Computed values

amorphous InGaZnO4 (cooled at 3 K/ps), O atom (bonded to 2 In, 1 Ga and 1 Zn; 3.17 Å from the defect) at an O vacancy holding one H (charge -1; as H on metal; the missing O was bonded to 3 In; nearest metals In at 1.6 Å, In at 2.1 Å, In at 2.2 Å, Ga at 2.9 Å and Ga at 3.5 Å)
functional: DFT (r2SCAN)
remark: not checked against measurements; a learned potential made the glass; metals trap two of the electrons, and in HSE06 such forms are almost never as stable as charge +1; without the cell's charged background, about 0.2 eV higher per unit of positive charge; with the core hole its sign may differ
initial-state contribution to the O 1s binding energy shift from the average over O atoms in the defect-free film: 0.24 eV
initial-state chemical shift of the O 1s XPS binding energy from the same atom's defect-free value: 0.02 eV